{"formula": "ordered NaIn0.5Ga0.5Se2", "sg": "I-4", "xc": "PET-OMat-S (machine-learned potential)", "remark": "without LO-TO splitting", "highest-frequency Γ mode without LO–TO splitting [cm⁻¹]": 232}
{"formula": "Y3FeSb", "sg": "Pm-3m", "xc": "DFT-LDA", "lowest optical-branch frequency at the BZ center (negative for an imaginary mode) [cm⁻¹]": 69.93}
{"formula": "ordered Sr1.5Ca2.5RuN4", "sg": "P1", "xc": "SevenNet-0 (machine-learned potential)", "incompressibility [GPa]": 44}
{"formula": "intermetallic Ni4AuAl3", "sg": "P4/mmm", "xc": "r2SCAN meta-GGA", "density [g cm⁻³]": 8.675, "mean nearest-neighbour distance [Å]": 2.474, "cell parameter a [Å]": 2.883, "c-axis length [Å]": 11.81, "average Au-site bond length (8 nearest neighbors) [Å]": 2.683}
{"formula": "CdAt3", "sg": "C2", "xc": "TM", "harmonic average of the effective mass of holes over crystal directions [m_e]": 0.888}
{"formula": "Be2SnSiP4", "sg": "I-4", "xc": "DFT (PBEsol)", "elastic tensor component C13 [GPa]": 58.09, "elastic tensor component C33 [GPa]": 143.8, "elastic tensor component C44 [GPa]": 71.23, "Poisson's ratio from the Hill-averaged bulk and shear moduli": 0.225, "aggregate compressional wave velocity VP [km s⁻¹]": 7.030, "isotropic aggregate VS [km s⁻¹]": 4.187}
{"formula": "ordered Ba0.8Ca0.2S", "sg": "R-3m", "xc": "DFT (PBEsol)", "lowest optical-branch frequency at the BZ center (negative for an imaginary mode) [cm⁻¹]": 46.97, "mean clamped-ion dielectric constant": 5.099, "direction-averaged n(0)": 2.258, "double refraction (ne − no)": 0.010}
{"formula": "Sc6Al2CN", "sg": "Fm-3m", "case": "+2.4% uniaxial strain along [111]", "xc": "PET-OMAD-S (machine-learned potential)", "E_strain [meV atom⁻¹]": 5.910, "uniaxial stress (+ tensile, − compressive) [GPa]": 4.544}
{"formula": "Cu3PO4", "sg": "P-3m1", "xc": "rVV10", "computed band-gap energy [eV]": 0.35}
{"formula": "Y4AgCd", "sg": "P4/mmm", "case": "on the lattice of Y4AgIn", "xc": "HSE12s+SOC", "computed band-gap energy [eV]": 0.00}
{"formula": "B2AsP", "sg": "P3m1", "case": "2:2 superlattice", "xc": "DD-RSH-CAM", "computed band-gap energy [eV]": 1.65}
{"formula": "SrCaBiBr", "sg": "R3m", "xc": "DSH", "computed band-gap energy [eV]": 1.29}
{"formula": "ordered Ga2Te0.5Se2.5", "sg": "P1", "xc": "DFT (PBEsol)", "electron effective mass [m_e]": 0.11}
{"formula": "Al2B2AsBi3", "sg": "C2", "case": "on the lattice of Ga2B2AsBi3", "xc": "DFT (PBEsol)", "computed band-gap energy [eV]": 0.00}
{"formula": "Zn3ScS4", "sg": "Cmmm", "xc": "rev-vdW-DF2", "D(E) averaged from about 0.2 eV below to about 0.2 eV above EF [states/eV per atom]": 0.364}
{"formula": "ordered Cd0.5Hg0.5S", "sg": "R3m", "xc": "AM05+U", "volume per atom [Å³ per atom]": 25.4}
{"formula": "gold silicide (Au3Si)", "sg": "Pmmm", "xc": "DFT (PBEsol)", "D(E) averaged from about 0.2 eV below to about 0.2 eV above EF [states/eV per atom]": 0.294, "average electron speed at the Fermi level [10⁵ m/s]": 9.570, "orientationally averaged unscreened plasma frequency [eV]": 7.014, "(ρλ)_avg over directions [10⁻¹⁶ Ω m²]": 10.38}
{"formula": "Cu2HgGeSe2Te2", "sg": "Fmm2", "xc": "DFT (PBEsol)", "remark": "without LO-TO splitting", "highest-frequency Γ mode without LO–TO splitting [cm⁻¹]": 238}
{"formula": "indium zirconium bromide (In2ZrBr6)", "sg": "P-3m1", "xc": "DFT-LDA", "volume per atom [Å³ per atom]": 29.4}
{"formula": "SnGe2Te3", "sg": "Cm", "xc": "r2SCAN meta-GGA", "lowest optical-branch frequency at the BZ center (negative for an imaginary mode) [cm⁻¹]": 57.20}
{"formula": "AgTl2AsTe2", "sg": "I-4m2", "xc": "DFT (PBEsol)", "incompressibility [GPa]": 42}
{"formula": "barium zirconium aluminum oxide (Ba3ZrAl2O9)", "sg": "P-3m1", "xc": "DFT (PBEsol)", "volume per atom [Å³ per atom]": 12.7}
{"formula": "BAl2N3", "sg": "Cmc21", "xc": "DFT (PBEsol)", "volume per atom [Å³ per atom]": 8.7}
{"formula": "body-centered tetragonal indium metal", "xc": "MN15-L", "D(E) averaged from about 0.2 eV below to about 0.2 eV above EF [states/eV per atom]": 0.430, "average electron speed at the Fermi level [10⁵ m/s]": 15.68}